Simulation summary

[DFT (r2SCAN)] a Ge vacancy near the interface of SiO2 on Ge(001), 0.8 Å into the Ge from interface 1, at a site bonded to 2 Ge + 2 O, Fermi level at the VBM of Ge, against Ge (remark: one site in one model; includes a wider rearrangement of the stack; not converged with the cell's size; not checked against measurements): formation energy of the 0 charge state = 2.28 eV
[DFT (r2SCAN)] β-silicon nitride, Mg-H pair (Mg(Si)–H(i)), in its lowest form at each charge (remark: the pair may not be bound; not checked against measurements): lowest principal value of the defect elastic dipole, q = -3, Fermi energy at the valence-band maximum (expansion positive) = 18.4 eV, P2 (principal elastic dipole components ordered P1 ≤ P2 ≤ P3, positive = expansive), q = -3, EF = E_VBM = 23.1 eV, highest principal component of the elastic dipole tensor, P_max (charge state -3, Fermi level at the valence band maximum, positive for expansion of the host) = 28.3 eV
[rev-vdW-DF2 on r2SCAN+rVV10 geometries] single Sc atom on freestanding InSe monolayer with one Se vacancy in the top Se layer (remark: not checked against measurements): out-of-plane diffusion barrier across the sheet from the top side, from the landing site = 0.78 eV, activation energy for passing through the sheet from below, starting from the landing site = 0.86 eV
[LAK on r2SCAN+rVV10 geometries] V-doped 2H-MoSe2 (P63/mmc) with 4.17% of Mo sites substituted (6.7×10²⁰ cm⁻³), bulk layered crystal, periodic array of neutral dopants, at the undoped r2SCAN+rVV10 lattice, no spin-orbit coupling (remark: the same calculation in HSE06 missed its lab check): optical effective mass along c of the undoped host in the rigid-band approximation at the same hole concentration = 1.26 mₑ, optical effective mass perpendicular to the c axis of the undoped host in the rigid-band approximation at the same hole concentration = 0.896 mₑ
[RPBE] niobium nitride (space group Fm-3m, cubic), in biaxial tension in (110), equal strains in the plane, free along its normal (remark: in r2SCAN the structure is unstable, or nearly so, even before it's strained): average biaxial true stress at 12% equibiaxial strain = 31.9 GPa, average biaxial true stress at 14% equibiaxial strain = 36.5 GPa, average biaxial true stress at 16% equibiaxial strain = 40.9 GPa, average biaxial true stress at 18% equibiaxial strain = 44.5 GPa, average biaxial true stress at 20% equibiaxial strain = 47.4 GPa, average biaxial true stress at 22% equibiaxial strain = 49.8 GPa
[LAK on r2SCAN geometries] crystalline InGaZnO4 (R3m) at a substitutional Sc doping level of 1.4×10²¹/cm³ (Zn-site fraction 11.1%), crystal with Ga and Zn in separate layers, periodic array of neutral dopants, at the undoped r2SCAN lattice, no spin-orbit coupling (remark: not checked against measurements): doping-induced valence band edge shift (aligned at the host cores) = -0.170 eV, fraction of spectral weight preserved at the valence band edge = 78 %, Sc character of the VBM = 0.6 %, ΔE_CBM (doped minus undoped, host cores aligned) = 0.021 eV, spectral weight retained by the conduction band edge = 99 %, Sc-projected weight of the conduction-band edge = 0.8 %
[r2SCAN molecular dynamics] initially adsorbate-free Cu(111) slab with S added at an areal density of 1.5 nm⁻², recoil ejection of S from the surface, kick along the outward normal to the S atom, which has 3 S-Cu bonds to the surface and is outermost, 0.66 nm² cell at 0 K, one trajectory after a recoil of 5.005 eV: perpendicular kinetic energy E⊥ of S at 9.82 fs = 3.94 eV, perpendicular kinetic energy E⊥ of S at 22.25 fs = 2.18 eV, perpendicular kinetic energy E⊥ of S at 39.49 fs = 1.12 eV, perpendicular kinetic energy E⊥ of S at 63.18 fs = 0.53 eV, perpendicular kinetic energy E⊥ of S at 92.91 fs = 0.26 eV
[ωB97M-V//r2SCAN+rVV10] pyridine adsorbed on fluorinated hexagonal La2O3(0001), with 15.0 F per nm², coverage 0.83 per nm², intact (remark: not checked against measurements; one of several forms of this termination; the surface is metastable, as it has a lower form): adsorption energy E_ads (negative = exothermic) = -1.06 eV
[LAK ΔSCF on r2SCAN geometries] monoclinic ZrO2(010) slab contacted on both sides by TiN(001), N atom (bonded to 5 Ti at 2.05 to 2.15 Å and 1 Al at 2.32 Å; bonded to the added Al; in the electrode's outer plane) at Al on Zr's site (2.4 Å into the monoclinic ZrO2(010) from the electrode's outer plane) in a stack (remark: atoms' shifts narrowly missed their lab check; one small model of the interface; the stack has a lower, rebuilt form; includes a wider rearrangement of the stack; the stack's own moments are left out): Fermi-level-referenced N 1s binding energy (calibrated with one measured line) = 396.74 eV, N 1s core-level shift (CLS) referenced to the mean binding energy within the electrode in the absence of the defect = -0.23 eV
[HSE06 + one-dimensional multiphonon theory] InGaZnO4 (space group P2/m), vacancy of Zn next to interstitial H, with its cations ordered, net spin 1 μB at charge 0 and 0 μB at charge -1 (remark: one charge is never the lowest (negative U); the carrier changes its orbital on the way; from an extrapolated curve; other routes probably dominate; such values missed their lab check badly, and real capture can be far faster): direct multiphonon-emission cross section for valence-band hole capture at 150 K, q = -1 = 6.1e-15 cm²
[HSE06 on r2SCAN geometries] a-InGaZnO (In:Ga:Zn = 5:1:6), O atom (bonded to 1 In and 3 Zn; 3.98 Å from the defect) at an O vacancy holding two H (charge +2; as one H on metal and a hydroxyl; the missing O was bonded to 1 In and 2 Zn; nearest metals Zn at 1.9 Å, Zn at 2.0 Å, In at 2.2 Å, Zn at 2.7 Å and Zn at 3.1 Å) (remark: such values missed their lab check; a learned potential made the glass): ¹⁷O quadrupolar coupling constant C_Q = -1.57 MHz
[DFT (r2SCAN)] gallium zinc oxide (amorphous, 1 Ga per 1 Zn), Ga atom (bonded to 5 O at 1.84 to 2.20 Å), defect-free, quenched sample 6 (remark: such values missed their lab check; a learned potential made the glass): quadrupole interaction constant C_Q of the ⁷¹Ga nucleus = 22.3 MHz, η (EFG) = 0.56
[harmonic transition-state theory on optB88-vdW//rev-vdW-DF2] CH2CCHNH* → CH2CCHN* + H*, Al/Cu-terminated θ-CuAl2(101) (remark: the same calculation in rev-vdW-DF2 missed its lab check on barriers; the surface itself rearranges): log10(k_rev/s⁻¹) at 300 °C, per site at unit coverages = -0.6
[DFT (r2SCAN)] amorphous In-Ga-Zn oxide (In:Ga:Zn = 3:1:2), In atom (bonded to 5 O; to 6 O without the defect; 2.56 Å from the defect) at an O vacancy (charge +2; the missing O was bonded to 2 In and 1 Zn; nearest metals Zn at 2.2 Å, In at 2.6 Å, In at 2.6 Å, Zn at 2.9 Å and In at 3.1 Å) (remark: such values missed their lab check, which had only other elements; a learned potential made the glass): quadrupole coupling constant C_Q of ¹¹⁵In = -244 MHz, η (EFG) = 0.76
[hybrid DFT (HSE06)] 4H-silicon carbide, S-vacancy pair (S(C)–V(Si)), 4H polytype, charge 0, spin 1, on the hexagonal site of C and the hexagonal site of Si, about Cs symmetry, nucleus: Si with 4 C at 1.83 to 1.91 Å, 1.83 Å from the atom with the most spin, mean of 2 alike, the lower in isotropic coupling's size of 2 such (remark: the isotropic part lacks core polarization): ²⁹Si A-tensor principal component of least magnitude = 11.5 MHz, intermediate-magnitude principal value of the ²⁹Si hyperfine tensor = 12.4 MHz, largest-magnitude principal value of the ²⁹Si hyperfine tensor = 13.1 MHz
[optB88-vdW//rev-vdW-DF2] H-transfer step from adsorbed CHCF2 to the Ir(100) surface, CHCF2* → CCF2* + H* (remark: not checked against measurements): reaction energy with each species adsorbed separately = -0.17 eV
[DFT (r2SCAN)] a-InGaZnO (In:Ga:Zn = 3:1:1), In atom (bonded to 6 O; 3.58 Å from the defect) at interstitial H (charge -1; as a hydroxyl; nearest metals Zn at 2.4 Å, In at 2.6 Å, Ga at 2.6 Å, In at 2.7 Å and In at 2.9 Å) (remark: not checked against measurements; a learned potential made the glass; metals trap two of the electrons, and in HSE06 such forms are almost never as stable as charge +1; includes a lasting rearrangement of the glass; without the cell's charged background, about 0.2 eV higher per unit of positive charge; with the core hole its sign may differ): In 1s binding energy shift in the initial-state approximation, relative to the In mean in the pristine film = 0.08 eV, defect-induced initial-state shift in the In 1s binding energy of the same atom = 0.19 eV
[r2SCAN+rVV10] (001)-oriented polar orthorhombic ZrO2 (space group Pca2_1) between short-circuited (110)-oriented tungsten electrodes, 8 cation planes thick, bcc W strained to fit the film, abrupt single-domain model, polarization counted from cubic fluorite, with 1/2 O removed for each outermost cation at its top interface, polarized toward the top interface, planes counted from the interface that the polarization points away from (remark: not checked against measurements): average Bader charge of the cations in cation plane 1 = 2.45 e, average Bader charge of the cations in cation plane 2 = 2.68 e, average Bader charge of the cations in cation plane 3 = 2.68 e, average Bader charge of the cations in cation plane 4 = 2.68 e, average Bader charge of the cations in cation plane 5 = 2.68 e, average Bader charge of the cations in cation plane 6 = 2.68 e
[r2SCAN+rVV10 on rescaled rev-vdW-DF2 geometries] S diffusion into the Si/Ti-terminated Ti5Si3(0001) surface, 2.1 S atoms/nm², from its most stable site up to 2.15 Å deep to that 2.15 to 4.3 Å deep (remark: not checked against measurements; the slab may have a lower magnetic state): overall activation energy (no ZPE) = 3.81 eV
[RPBE//rev-vdW-DF2] Si3H8(ads) → SiH3SiH2SiH2(ads) + H(ads) over Cp-precovered (1.9 per nm²) Ni/Si-terminated NiSi(111), 1.54 nm² cell (remark: getting through the layer probably has a higher barrier; the reactant is unbound in this method, so this means little): activation energy from the adsorbed reactant = 0.24 eV
[DFT (r2SCAN)] indium zinc oxide (amorphous, 5 In per 1 Zn), O atom (bonded to 3 In; 3.42 Å from the defect) at an O vacancy (charge +2; the missing O was bonded to 4 In; nearest metals In at 2.3 Å, In at 2.7 Å, In at 2.7 Å, In at 2.9 Å and In at 3.5 Å) (remark: not checked against measurements; a learned potential made the glass; includes a lasting rearrangement of the glass; without the cell's charged background, about 0.2 eV higher per unit of positive charge; with the core hole its sign may differ): O 1s binding energy shift in the initial-state approximation, relative to the O mean in the pristine film = 0.08 eV, defect-induced initial-state shift in the O 1s binding energy of the same atom = 0.11 eV
[r2SCAN+rVV10] amorphous SiO2 surface with 4.1 OH groups per nm², band of the O-H stretch of hydrogen-bonded OH bonded to Si (the 3rd highest in wavenumber of 3 such; one mode per cell) at the reacting site after the step O-H* + SiMe3(NC4H8) → O-SiMe2(NC4H8)* + CH4, 1.5 nm² cell (remark: not checked against measurements; one small patch, and a learned potential made the glass; the product may have lower forms): IR band intensity per simulation cell (electric field along the surface normal) = 220 km/mol
[r2SCAN ΔSCF on HSE06 geometries] amorphous Al2O3 on amorphous InGaZnO4, O atom (bonded to 3 Al at 1.75 to 1.89 Å; 2.7 Å from the defect's centre; 2.6 Å into the amorphous Al2O3 from the interface) at an O vacancy with 2 N in place of 2 O beside it (charge +2; 0.6 Å into the amorphous Al2O3 from the interface) in a stack (remark: atoms' shifts narrowly missed their lab check; one small model of the interface; includes a wider rearrangement of the stack; an unsure alignment; atoms move off their sites): O 1s binding energy shift with respect to the same atom without the defect = 0.33 eV
[DFT (PBEsol)] vanadium disilicide (space group P6_222, hexagonal), randomly located silicon vacancy defects (V_Si), 12.2 per 100 lattice sites, or 18% of the Si sites, begun with parallel moments (remark: the lattice partly rebuilt itself on relaxing; a cell changed shape, which a film might not allow): mass per unit volume = 4.52 g/cm^3, volumetric strain with respect to the ideal crystal with an equal number of sites (error bar of at least 0.5 percentage points) = -4.8 %
[RPBE//rev-vdW-DF2] PH2* → PH* + H* on Al/Ru-terminated RuAl(110) (remark: not checked against measurements): reaction energy with each species adsorbed separately = -0.23 eV
[ωB97X-D3(BJ)] gas-phase reaction TaBr3F2 + HF → TaBr2F3 + HBr: activation entropy ΔS‡ at 298 K and 1 bar for the singlet pathway from isolated reactants = -138.9 J/(mol K), change in zero-point energy on going from the free reactants to the singlet transition state = -4.8 kJ mol⁻¹
[PBEsol on rescaled r2SCAN geometries (VASP)] cadmium selenide (space group P6_3mc, hexagonal), S_Se at the (0001) I2 stacking fault, charge 0, relative to its site in the bulk (remark: not checked against measurements): segregation energy E_seg (negative if favorable) in locally cubic stacking, 0.4 Å from the fault center on the anion-face side = 0.005 eV, E_site at d = 3.1 Å from the fault center (cation-face side, cubic layer) = 0.005 eV, site energy at 4.0 Å from the fault center toward the anion face (hexagonal stacking) = 0.001 eV
[rev-vdW-DF2//r2SCAN+rVV10] Si(100)-(2×1), with one H on each dimer atom, etch step (*Si)2(*SiH)SiH + Br(g) → (*Si)2(*SiH)Si• + HBr(g) (Br• taking H), 1.18 nm² cell (remark: not checked against measurements; the product is barely a minimum; without the halogen atom's spin-orbit coupling): E(adsorbed products) − E(separated reactants) = -0.87 eV
[DFT (r2SCAN)] cadmium telluride, Te interstitial, charge +2 (remark: such values missed their lab check, which had only other elements; metastable, as the same atoms form a lower defect): initial-state Te 3d BE shift vs. pristine bulk (one atom, 5.3 Å from defect center) = 0.58 eV, initial-state Cd 3d BE shift vs. pristine bulk (one atom, 5.5 Å from defect center) = 0.60 eV
[HSE06 ΔSCF on r2SCAN+rVV10 geometries] amorphous Al2O3 with a surface OH density of 7.2 nm⁻², surface Al atom (bonded to 5 O, and to O of the adsorbate; 1.9 Å below the adsorbate-free surface's top heavy atom) beside intact adsorbed SiPh(OMe)3, coverage 0.45 per nm² (remark: its lab check passed, but had no case like this; one small patch, and a learned potential made the glass; the surface is metastable, as it has a lower form): Al 2p3/2 core-level shift with respect to the substrate line = 0.79 eV
[RPBE-D3//r2SCAN+rVV10] dicobalt hexacarbonyl tert-butylacetylene adsorbed on hydroxylated rutile SnO2(110), with 4.7 terminal OH and 4.7 bridging OH per nm², coverage 0.78 per nm², intact (remark: not checked against measurements; depends on the slab's thickness): adsorption energy E_ads (negative = exothermic) = -0.83 eV
[r2SCAN-D4/SMD//B3LYP-D4 with no outer waters] equilibrium in water between reactants [Ge(C6H4O2)(OH)3]⁻ + C6H6O2 and products [Ge(C6H4O2)2(OH)(H2O)]⁻ + H2O, ligand, in any protonation state: catecholate (remark: not checked against measurements, and ωB97M-V/SMD's mean absolute error on binding constants is 9.3 log units): log Keq at 25 °C = 2.0